{"compound": "triclinic Rb₂Cr₂O₇", "method": "DFT-r2SCAN", "electron effective mass m* along a direction tilted 18° from the reciprocal axis b* [m_0]": 23}